When N on O's site next to a vacancy of O in alpha-Al2O3 [R-3c] (charge +3, C2 symmetry) is calculated with PBEsol at r2SCAN's lattice, the bond length N-O (at the defect) is 1.534 Å.